According to rev-vdW-DF2, the band of the O-H stretch of hydrogen-bonded OH bonded to Si (the higher in wavenumber of 2 such; 2 modes per cell) at the reacting site before the step O-H* + (O)2Hf(C5H5)(NMe2)* → (O)3Hf(C5H5)* + HNMe2 (earlier: HfCp(NMe2)3 binds at O-H and loses NMe2 as HNMe2, then the grafted group loses NMe2 as HNMe2 to another O-H) on amorphous SiO2 surface with 4.1 OH groups per nm² (1.5 nm² supercell) (remark: such values missed their lab check in r2SCAN+rVV10; one small patch, and a learned potential made the glass) has an intensity-weighted average harmonic wavenumber of 3449 cm⁻¹.
At the HSEsol level, Lu on Hf's site next to Nb on Hf's site in monoclinic HfO2 (P21/c) (in its lowest form at each charge) (remark: not checked against measurements) shows a V_rel (q = 0) of 0.9 Å³, a slope of the defect formation energy versus biaxial strain in the (001) plane (tensile positive) for charge state 0 of -15 meV/% and a ∂E_form/∂ε for [100] uniaxial loading with free lateral relaxation, tensile strain positive, charge 0 of -4 meV/%.
According to transition-state theory on r2SCAN+rVV10, the reaction AsH2C(CH3)3(g) → AsHC(CH3)3* + H* (dissociative adsorption; AsHC(CH3)3 goes to the Ge rest atom and H to the Ge adatom) at an adatom and the nearest rest atom (bare Ge and bare Ge) on clean (111) surface of germanium in its 2×2 adatom reconstruction (surface cell area 1.66 nm²) (remark: this method missed its lab check on barriers) has a log10[k(300 °C)/s⁻¹], starting from the adsorbed state of 11.9, a log10[k(400 °C)/s⁻¹], starting from the adsorbed state of 12.0 and a log10[k(500 °C)/s⁻¹], starting from the adsorbed state of 12.0.
According to r2SCAN+rVV10, a single Sb adatom at a close-packed step of Al(100) (remark: this method missed its lab check on barriers) has a diffusion barrier for hops on the terrace above the step of 0.730 eV, an edge-diffusion activation barrier at the lower step edge (hop mechanism) of 0.424 eV, a barrier for adatom descent by rolling over the step edge, from the upper-edge site of 0.938 eV, an additional step-edge barrier for hopping down, taken as descent saddle energy minus terrace saddle energy of 0.216 eV, a step-descent barrier by exchange, from the upper step edge of 1.156 eV and an EES (exchange), descent saddle relative to terrace saddle of 0.434 eV.
At the harmonic transition-state theory on RPBE//rev-vdW-DF2 level, the reaction Ru(Me-amd)2(CO)2* → Ru(Me-amd)2(CO)* + CO* on Ru(10-15) (Me-amd: N,N'-dimethylacetamidinate) (remark: DFT didn't follow the whole path) shows a log10 of the reaction probability per incident gas molecule at 300 °C of -0.3.
According to r2SCAN ΔSCF, a Hf atom (bonded to 5 O at 2.03 to 2.27 Å and 1 N at 2.05 Å; bonded to the added N; 3.0 Å into the monoclinic HfO2(010) from the electrode's outer plane) at N on O's site (1.5 Å into the monoclinic HfO2(010) from the electrode's outer plane) in a stack of TiN(001)/m-HfO2(010)/TiN(001) stack with 7.5 extra O atoms per nm² (remark: atoms' shifts narrowly missed their lab check; one small model of the interface; includes a wider rearrangement of the stack; the oxide's binding energies are probably too high) has a ΔBE (Hf 4f, Fermi-referenced solid minus vacuum-referenced HfF4 gas) of -9.13 eV.
According to ωB97M-V//ωB97X-D3(BJ), the gas-phase dissociation MgCp(SiH3)⁺ → MgCp⁺ + SiH3 (remark: not checked against measurements) has a ΔE_diss(0 K) of 0.88 eV.
At the HISS level, the hydrogen–germanium complex (H(i)–Ge(C)) in diamond (carbon) (N↑ − N↓ equivalent to 0 μB at q = +1 and 1 μB at q = 0) (remark: it has rearranged away from the named sites; the pair isn't bound at some charges; such values missed their lab check) shows a vertical optical emission energy, conduction band to defect, charge +1 before capture of 3.66 eV, a vertical photoionization energy for electron emission from charge state 0 of 4.54 eV, a classical (Franck-Condon) emission energy for radiative hole capture at charge 0 of 1.48 eV and a vertical valence-band-to-defect transition energy, initial charge +1 of 2.36 eV.
According to optB86b-vdW on r2SCAN geometries, aluminum diffusion via vacancies in dipalladium silicide (Pd2Si) (P-62m) (on the Pd sublattice, in a pair with one Pd vacancy) (remark: the same calculation in r2SCAN missed its lab check) has a Q at fixed vacancy concentration of 1.00 eV.
At the r2SCAN+rVV10 level, an isolated Ag adatom on strained Mo(110) (in-plane εxx = εyy = −3%) (remark: not checked against measurements) shows a hopping diffusion barrier E_hop along the lowest-barrier direction of 0.175 eV.
According to r2SCAN on PBEsol geometries, a random distribution of Cl on the Rh sublattice of elemental rhodium (Rh) (Fm-3m) (concentration of 2.9 per 100 host sites) has an approximate relative contribution of rhodium to the PDOS at EF of 99 % and an approximate relative contribution of chlorine to the PDOS at EF of 1 %.
According to PBEsol ΔSCF on r2SCAN+rVV10 geometries, an Al atom (in C4H10AlO; bonded to O and C, and to 2 Ir of the surface) of the adsorbed product of the step AlMe2(OiPr) → AlMe(OiPr)* + Me* on clean (111) surface of iridium (areal coverage of 0.98 per square nanometer) (remark: its lab check passed, but had no case like this; its calibration, in a metal, may not carry over; the product may have lower forms) has an EB(Al 2p3/2) (EF = 0, calibrated to one experimental line) of 72.46 eV.
According to RPBE on rescaled r2SCAN geometries, a freestanding (111) thin film (t = 3.04 nm) of zirconium(III) nitride (ZrN) (Fm-3m) (23 atomic planes thick, zirconium outermost on each side) (remark: not checked against measurements) has an E − E_bulk per atom (0 K, μ of excess atoms set to that of metallic Zr) of 0.080 eV atom⁻¹ and an excess energy per unit nominal surface area at 0 K with metallic zirconium as the reference for surplus atoms of 1.59 J/m^2.
At the DFT (PBEsol) level, randomly placed Sn atoms on Ta sites in Ta (Im-3m) (6.0 per 100 lattice sites) shows a root-mean-square displacement of atoms from their ideal lattice positions of 0.07 Å and a greatest principal strain in any simulation cell with respect to the perfect crystal of equal volume, uncertain by ≤2 points of 0.4 %.
At the r2SCAN ΔSCF level, an O atom (of a hydroxyl; neighbours Ga at 1.88 Å (which has 5 O), Zn at 2.10 Å (5 O); H at 0.971 Å; 0.97 Å from the defect) at an O vacancy holding two H (charge +2; as one H on metal and a hydroxyl; the missing O was bonded to 1 Ga and 3 Zn; nearest metals Zn at 1.8 Å, Zn at 1.9 Å, Ga at 2.2 Å, Zn at 2.9 Å and Ga at 3.3 Å) in amorphous In-Ga-Zn oxide (In:Ga:Zn = 1:3:2) (remark: a learned potential made the glass; without the cell's charged background, about 0.2 eV higher per unit of positive charge) shows an O 1s XPS binding energy shift vs. the mean over O atoms in the defect-free film of 0.75 eV.
At the r2SCAN+rVV10//rev-vdW-DF2 level, the reaction Co(Me-amd)2* → Co(CH3NC(CH3)NCH2)(Me-amd)* + H* on Co/Si-terminated CoSi(100) precovered with 6.4 Cl per nm² (1.56 nm² cell, Me-amd: N,N'-dimethylacetamidinate) (remark: the same calculation in rev-vdW-DF2 missed its lab check on clean surfaces' barriers; the energy of spin polarization is rev-vdW-DF2's; the barrier may be far too high, as the path may not begin at the reactant's lowest pose; the surface itself rearranges; the layer rearranges into a higher form than its reference, and a lower one may exist; the barrier may be too low, as DFT didn't follow the whole path; the slab's lower magnetic state isn't used; may be bound too weakly, as this method favours another spin) shows a forward activation barrier from the adsorbed reactant of 1.03 eV.